r²SCAN gives D513 Ni2Al3(11-20) roughened by a half-monolayer strip of its own atoms between two straight steps (step edges separated by terraces of approximately 13.9 Å, cell area in the surface plane 135 Å²) (remark: not checked against measurements) a share of surface-reflected electrons that conserve k∥ of 0.46 and an interband reflection probability of electrons of 0.37. LAK + a Boltzmann-Landauer line model predicts that a polycrystalline bcc W interconnect line with no liner (2:1 depth:width trench, 295 K, diffuse surface scattering, grain length = wire width) (remark: not checked against measurements; some of the line model's inputs missed their lab checks) has a linear resistance (R per unit length) of the line in a 8 nm wide trench of 3020 Ω/μm, a linear resistance (R per unit length) of the line in a 10 nm wide trench of 1610 Ω/μm, a linear resistance (R per unit length) of the line in a 15 nm wide trench of 519 Ω/μm, a linear resistance (R per unit length) of the line in a 20 nm wide trench of 237 Ω/μm and a linear resistance (R per unit length) of the line in a 50 nm wide trench of 22.1 Ω/μm. GGA-PBEsol predicts that Ru₃Al₂B₂ (No. 65) (r2SCAN-optimized geometry with lattice parameters c < a < b) has a specific Sharvin conductance, (111) plane of 0.559 ×10¹⁵ S/m². r2SCAN+rVV10 gives a Hf atom (in Cl3H2HfO3Zr; bonded to 3 O, and to 2 O of the surface) of the adsorbed product of the step Hf-O-H* + ZrCl4 → Hf-O-ZrCl3* + HCl (earlier: HfCl4 binds at O-H and loses Cl as HCl, then H2O replaces the grafted group's Cl with OH, releasing HCl (three times)) on α-cristobalite SiO2(101) with 4.9 single silanols per nm² (coverage 0.61 per nm²) (remark: the product may have lower forms) a minimum Hf–O bond length of 1.96 Å, a Hf-O bond length (max) of 2.07 Å, a minimum Hf–O bond distance to the substrate of 1.93 Å, a max. Hf-O bond length (adsorbate-substrate) of 2.27 Å and a height above the topmost non-hydrogen atom of the adsorbate-free surface of 1.1 Å. r²SCAN gives Hᵢ–Nᵢ in monoclinic hafnia (No. 14) (charge 0, C1 symmetry, atom: the defect's H, with 1 N and 3 Hf as neighbours) a H···O distance to the nearest acceptor that the N–H bond points toward of 1.83 Å, a N···O distance to the nearest acceptor that the N–H bond points toward of 2.82 Å and a ∠N–H···O (nearest acceptor faced by N–H) of 164 deg. r2SCAN-D4/SMD//B3LYP-D4 with 12 explicit outer waters predicts that Cl⁻ coordination to aqueous [PbCl₃(H₂O)]⁻ that releases H₂O and forms [PbCl₄]²⁻ (remark: the same calculation in ωB97M-V/SMD missed its lab check; the method's mean absolute error on like measurements is 1.9 log units; a species may have a lower form) has a log K for binding at 25 °C of -1.1. r²SCAN predicts that an O atom (bonded to 4 In; 3.80 Å from the defect) at interstitial H (charge +1; as a hydroxyl; nearest metals In at 2.7 Å, In at 2.8 Å, In at 2.8 Å, In at 3.0 Å and In at 3.0 Å) in amorphous In-Ga oxide (In:Ga = 3:1) (remark: not checked against measurements; a learned potential made the glass; includes a lasting rearrangement of the glass; without the cell's charged background, about 0.2 eV higher per unit of positive charge; with the core hole its sign may differ) has an initial-state O 1s binding energy relative to the average for oxygen in the defect-free film of 0.05 eV and an O 1s binding energy shift in the initial-state approximation, relative to the same atom without the defect of 0.27 eV. optB88-vdW//rev-vdW-DF2 predicts that H-covered Al₃Sc(111) surface with Al/Sc termination (atomic H adlayer) (in-plane cell area 1.16 nm²) (remark: not checked against measurements) has a ΔE_f per adsorbate at 0.9 nm^-2 vs. H₂(g), mean of -0.43 eV, a ΔE_f per adsorbate at 3.4 nm^-2 vs. H₂(g), mean of -0.40 eV, a ΔE_f per adsorbate at 6.9 nm^-2 vs. H₂(g), mean of -0.34 eV, a ΔE_f per adsorbate at 10.3 nm^-2 vs. H₂(g), mean of -0.27 eV, a ΔE_f per adsorbate at 13.8 nm^-2 vs. H₂(g), mean of -0.22 eV and a ΔE_f per adsorbate at 17.2 nm^-2 vs. H₂(g), mean of -0.12 eV. optB88-vdW//r2SCAN+rVV10 gives MoCl5 adsorbed on a full inhibitor layer of butanethiol (bound by BuSH → C4H9S* + H*; 5.1 per nm²) on bare C54-phase TiSi₂(001) (A = 1.57 nm² per cell) (remark: not checked against measurements; the adsorbed precursor is ionized, so this holds only at about one per cell; the slab has a lower form) an E_ads of the molecule (negative = bound) of -1.55 eV. GGA-PBEsol gives wz-Al₀.₇₅Sc₀.₂₅N with Si and compensating vacancies on 12.5% and 4.17% of the cation lattice sites, respectively (fully relaxed, one Al₂₈Sc₁₂Si₆N₄₈ SQS, uniform switching through the layered hexagonal (P6_3/mmc) structure) (remark: not checked against measurements) a polarization switching barrier of 142.7 meV per formula unit, a ΔE between final and initial polarization states, E_final − E_initial, with dopants kept on their original sites of 24.4 meV per formula unit and a P_sp (half the switching charge along c) of 113.5 μC cm⁻². r²SCAN gives GaAs (F-43m) with Ge replacing 3.12% of the Ga atoms (6.9×10²⁰ cm⁻³) (neutral dopants on a regular lattice, r2SCAN cell of the dopant-free crystal, SOC off) (remark: not checked against measurements) a L-valley energy relative to the conduction band minimum in the undoped host of 0.409 eV and a doping-induced shift of the L valley relative to the conduction band edge of 0.135 eV. PBEsol ΔSCF on r2SCAN+rVV10 geometries gives a surface Si atom (bonded to H and 2 Si, and to Co of the adsorbate; 0.3 Å above the adsorbate-free surface's top heavy atom) beside the adsorbed product of the step Si-H* + CoCp2 → Si-Co(C5H5)* + CpH on H–Si(100)(2×1) with one Si–H bond per dimer atom (adsorption density 0.85 nm⁻²) (remark: its lab check passed, but had no case like this; the product may have lower forms) a Si 2p3/2 BE (vs. E_vac of the adsorbate-free surface, one-point calibration to experiment) of 104.19 eV and a Si 2p3/2 CLS relative to the substrate component of 0.20 eV. harmonic transition-state theory on optB88-vdW//rev-vdW-DF2 predicts that the reaction Si(CH3)3(OC(CF3)(CHC(CF3)(O)))* → Si(CH3)2(OC(CF3)(CHC(CF3)(O)))* + CH3* on Ru(0001) (remark: the same calculation in rev-vdW-DF2 missed its lab check on barriers) has a log10(k_f/s⁻¹) at 200 °C of 2.6, a log10(k_f/s⁻¹) at 300 °C of 4.3, a log10(k_f/s⁻¹) at 400 °C of 5.5, a log10 of the backward rate constant in site⁻¹ s⁻¹ at 300 °C and unit coverages of 1.2 and a log10 of the fraction of gas-phase collisions with the surface that lead to reaction at 300 °C of 0.0. r2SCAN-D4//ωB97X-D3(BJ) predicts that the gas-phase formation of SiHCl₂CH₃ and AlH(CH₃)₂ from SiH₂Cl₂ and Al(CH₃)₃ via ligand exchange (remark: not checked against measurements) has an activation enthalpy ΔH‡ at 298 K for the singlet pathway from isolated reactants of 49.0 kJ/mol. r²SCAN gives vacancy-mediated migration of Ru in zirconium monocarbide (ZrC) (No. 225) (substituting for Zr, as a complex with a vacant Zr site) a Bader charge on Ru in the most stable configuration of 0.52 e, a Ru magnetic moment in the lowest-energy configuration of 0.0 Bohr magnetons, a ΔV_rel (ground state) of -3.8 Å³ and a d_min(Ru-C) in the lowest-energy configuration of 1.92 Å. r²SCAN gives Si_Ge–Hᵢ in alpha-germanium (at the measured lattice, charge +1, C3v symmetry, local vibrational mode: the highest of 4, an asymmetric Si-H-Ge stretch) a mode kinetic energy fraction on the defect H of 0.99 and a vibration angle of the defect's H atom from a ⟨111⟩ direction of 0 deg.